Simulation summary

Pd7B3(10-10) (space group No. 186) by RPBE → adsorption energy of whole O2 in RPBE -1.20 eV
Ba2InI (space group No. 63) by r2SCAN+rVV10 → formation energy -1.06 eV per atom
Ba5Ta4O15 (space group No. 164) by DFT-HSE06 → calculated least direct gap 4.54 eV
BaGe3 (space group No. 194) by DFT-r2SCAN → volume 26.1 Å³ per atom
perovskite GdScO3, ion: O, by: vacancy, directions: 1 by a search for hops corrected in HSE06 (with a learned potential, which alone relaxed some or all structures) (remark: here with no correction for the supercell's size) → migration barrier for O by vacancies along the easiest path, by HSE06 0.55 eV
Tl24CaHg7Br40 (space group No. 119) by HSEsol → calculated band gap 2.65 eV
Pd2B (space group No. 58) by DFT-r2SCAN → density 9.76 g/cm³, energy above competing phases -32 meV/atom, cohesive energy 5.07 eV/atom, states at Fermi level 0.26 per eV per atom [observed: density 9.93 g/cm³ (orthorhombic, theoretical density)]
Mg3MoO6(11-20) (space group No. 146) by band alignment in G0W0 (on r2SCAN's bands) (remark: from the mean of two faces 0.3 eV apart; a learned potential puts a cut that couldn't be used 0.39 J/m² lower) → ionisation energy by G0W0 8.84 eV, electron affinity by G0W0 at the most stable face 4.34 eV
AlPO4 (space group No. 82) by r2SCAN+rVV10 → density 2.29 g/cm³, energy above competing phases 21 meV/atom, cohesive energy 5.97 eV/atom [observed: AlPO4 (berlinite, P3121): density 2.618 g/cm³ (calculated from X-ray cell)]
Mg2Rh3Si (space group R-3m) by DFT-r2SCAN → formation energy -0.60 eV per atom
double perovskite La2MgGeO6 by r2SCAN+rVV10 → net magnetic moment 0.00 μB per atom
HfZr4N6 (space group No. 12) by DFT-r2SCAN → calculated band gap 0.00 eV
Mg2(PO4)Cl (space group No. 33) by r2SCAN+U, scaled to measurement → energy of Mn²⁺'s emission from r2SCAN+U 2.03 eV
Na4WO5 (space group P-1) by DFT-HSE06 → calculated band gap 5.06 eV
Ga3AlN4 (space group Cm) by DFT-r2SCAN → volume 11.1 Å³ per atom
NiAs-type LaI(10-10) by DFT-r2SCAN → adsorption energy of H by r2SCAN -0.73 eV, adsorption energy of S by r2SCAN -2.85 eV, adsorption energy of H less that of S by r2SCAN 2.12 eV
Li3VO4 (space group Pmn21), (230) surface by DFT-r2SCAN → surface energy 0.56 J/m²
Cu4Al3(10-10) (space group No. 148) by DFT-r2SCAN → surface energy 1.29 J/m²
ScZrNi2Sn2 (space group No. 160) by DFT-r2SCAN → bulk modulus 116 GPa
CaTi2N3 (space group No. 71) by DFT-r2SCAN → bulk modulus 180 GPa
Y6Bi17VO36 (space group No. 1) by DFT-r2SCAN (remark: the magnetic order is undecided) → net magnetic moment 0.03 μB per atom
BiMg2O2(AsO4) (space group No. 63) by r2SCAN+rVV10 → volume 12.9 Å³ per atom
MgTeO4 (space group No. 13) by the study of doping limits (r2SCAN, against HSE06's band edges) → n-type doping limit below the conduction-band bottom -0.57 eV
Ca3MgSe4 (space group No. 65) by r2SCAN+rVV10 → bulk modulus 57 GPa
keutschite (AgCu2AsS4), vacant Cu site by a hydrogen-like model (on r2SCAN's band mass) (remark: a hydrogen-like estimate) → defect's acceptor level, above the valence-band top 0.04 eV, defect's deepest level, from the nearer band edge 0.04 eV
SrGa2B2O7 (space group No. 63) by an optimally tuned hybrid (PBE-based) → tuned share of exact exchange at short range 28.9 %, spread of the Wannier function that it's tuned on 1.07 Å²
AuBe8Ge7As16(102) (space group No. 82) by DFT-r2SCAN → surface energy 0.95 J/m²
CaPd2P2(114) (space group No. 139) by r2SCAN+rVV10 → work function 3.80 eV
V4Mo3Al (space group No. 123) by DFT-PBEsol → volume 14.0 Å³ per atom
BaTi(AsO4)2 (space group No. 12) by DFT-HSE06 → calculated band gap 4.36 eV
Mg7Cd16Zn8VSe32 (space group No. 1) by DFT-HSE06 → calculated band gap 1.20 eV
monoclinic Ga2O3, neutral vacant Ga site, Ga-rich by DFT-r2SCAN → formation energy 9.55 eV